{"compound": "BaCu2In5", "space_group": "Immm, #71", "method": "r2SCAN", "interband ε2 (3 eV)": 12, "interband ε2 (5 eV)": 4.7}
{"compound": "Cr4SnGeN2", "space_group": "P-6m2, #187", "method": "r2SCAN", "interband ε2 (0.5 eV)": 27, "interband ε2 (0.75 eV)": 31, "interband ε2 (1 eV)": 36, "interband ε2 (1.25 eV)": 31, "interband ε2 (1.5 eV)": 28, "interband ε2 (2 eV)": 25}
{"compound": "Sc2ZrN3", "space_group": "Immm, #71", "method": "r2SCAN", "interband ε2 (0.5 eV)": 1.2, "interband ε2 (0.75 eV)": 0.93, "interband ε2 (1 eV)": 0.99, "interband ε2 (1.25 eV)": 0.69, "interband ε2 (1.5 eV)": 0.47, "interband ε2 (2 eV)": 0.21}
{"compound": "Y3GeO2", "space_group": "Immm, #71", "method": "r2SCAN", "interband ε2 (3 eV)": 7.1, "interband ε2 (5 eV)": 4.6}
{"compound": "DyPd2Ge", "space_group": "Pnma, #62", "method": "r2SCAN", "interband ε2 (0.5 eV)": 45, "interband ε2 (0.75 eV)": 36, "interband ε2 (1 eV)": 28, "interband ε2 (1.25 eV)": 27, "interband ε2 (1.5 eV)": 26, "interband ε2 (2 eV)": 23}
{"compound": "Ag8Zn2Ga", "space_group": "C2/m", "method": "r2SCAN", "interband ε2 (0.5 eV)": 100, "interband ε2 (0.75 eV)": 53, "interband ε2 (1 eV)": 28, "interband ε2 (1.25 eV)": 14, "interband ε2 (1.5 eV)": 8.3, "interband ε2 (2 eV)": 6.0}
{"compound": "Ti2CS", "space_group": "P63/mmc, #194", "method": "r2SCAN", "interband ε2 (3 eV)": 9.7, "interband ε2 (5 eV)": 13}
{"compound": "Ba2CaBiO6", "space_group": "Fm-3m, #225", "method": "r2SCAN", "interband ε2 (3 eV)": 0.01, "interband ε2 (5 eV)": 1.1}
{"compound": "Sr2AgO3", "space_group": "Immm, #71", "method": "r2SCAN", "interband ε2 (0.5 eV)": 0.00, "interband ε2 (0.75 eV)": 0.00, "interband ε2 (1 eV)": 0.00, "interband ε2 (1.25 eV)": 0.00, "interband ε2 (1.5 eV)": 0.00, "interband ε2 (2 eV)": 0.05}
{"compound": "Au8GaAl2", "space_group": "C2/m, #12", "method": "r2SCAN", "interband ε2 (3 eV)": 10, "interband ε2 (5 eV)": 4.5}
{"compound": "Mg3Pd12Cu", "space_group": "P4/mmm, #123", "method": "r2SCAN", "interband ε2 (3 eV)": 10, "interband ε2 (5 eV)": 5.1}
{"compound": "filled beta-Mn-type Mo3Ni2N", "method": "r2SCAN", "interband ε2 (0.5 eV)": 97, "interband ε2 (0.75 eV)": 73, "interband ε2 (1 eV)": 57, "interband ε2 (1.25 eV)": 51, "interband ε2 (1.5 eV)": 46, "interband ε2 (2 eV)": 39}
{"compound": "La2PSe", "space_group": "Pmmn, #59", "method": "r2SCAN+rVV10", "interband ε2 (3 eV)": 5.3, "interband ε2 (5 eV)": 8.2}
{"compound": "Zr6CoAu2", "space_group": "P-62m", "method": "r2SCAN", "interband ε2 (3 eV)": 15, "interband ε2 (5 eV)": 8.2}
{"compound": "Zn2Ga", "space_group": "I4/mmm", "method": "r2SCAN", "interband ε2 (0.5 eV)": 24, "interband ε2 (0.75 eV)": 33, "interband ε2 (1 eV)": 15, "interband ε2 (1.25 eV)": 12, "interband ε2 (1.5 eV)": 11, "interband ε2 (2 eV)": 34}
{"compound": "RbLi4Ag3F12", "space_group": "Im-3, #204", "method": "r2SCAN", "interband ε2 (3 eV)": 0.86, "interband ε2 (5 eV)": 0.51}
{"compound": "Mg2Pd3Ag", "space_group": "P4/mmm, #123", "method": "r2SCAN", "interband ε2 (0.5 eV)": 26, "interband ε2 (0.75 eV)": 24, "interband ε2 (1 eV)": 17, "interband ε2 (1.25 eV)": 13, "interband ε2 (1.5 eV)": 16, "interband ε2 (2 eV)": 11}
{"compound": "Ti3NbAl3", "space_group": "P63/m", "method": "r2SCAN", "interband ε2 (0.5 eV)": 62, "interband ε2 (0.75 eV)": 38, "interband ε2 (1 eV)": 31, "interband ε2 (1.25 eV)": 30, "interband ε2 (1.5 eV)": 29, "interband ε2 (2 eV)": 23}
{"compound": "Sr3Pd4In4", "space_group": "Immm, #71", "method": "r2SCAN", "interband ε2 (0.5 eV)": 55, "interband ε2 (0.75 eV)": 38, "interband ε2 (1 eV)": 29, "interband ε2 (1.25 eV)": 31, "interband ε2 (1.5 eV)": 24, "interband ε2 (2 eV)": 11}
{"compound": "ScCuZn", "space_group": "P-6m2, #187", "method": "r2SCAN", "interband ε2 (0.5 eV)": 106, "interband ε2 (0.75 eV)": 69, "interband ε2 (1 eV)": 29, "interband ε2 (1.25 eV)": 18, "interband ε2 (1.5 eV)": 22, "interband ε2 (2 eV)": 9.0}
{"compound": "Pt2Ga5", "space_group": "C2/c", "method": "r2SCAN", "interband ε2 (0.5 eV)": 53, "interband ε2 (0.75 eV)": 38, "interband ε2 (1 eV)": 35, "interband ε2 (1.25 eV)": 35, "interband ε2 (1.5 eV)": 37, "interband ε2 (2 eV)": 33}
{"compound": "Sr6P3O2", "space_group": "I4/mmm, #139", "method": "r2SCAN+rVV10", "interband ε2 (0.5 eV)": 18, "interband ε2 (0.75 eV)": 3.1, "interband ε2 (1 eV)": 5.1, "interband ε2 (1.25 eV)": 1.5, "interband ε2 (1.5 eV)": 0.46, "interband ε2 (2 eV)": 0.69}
{"compound": "Ni2Cu2Zn", "space_group": "C2/m", "method": "r2SCAN", "interband ε2 (0.5 eV)": 44, "interband ε2 (0.75 eV)": 31, "interband ε2 (1 eV)": 26, "interband ε2 (1.25 eV)": 23, "interband ε2 (1.5 eV)": 23, "interband ε2 (2 eV)": 17}
{"compound": "Mo4InAlC2", "space_group": "P-6m2, #187", "method": "r2SCAN", "interband ε2 (3 eV)": 18, "interband ε2 (5 eV)": 11}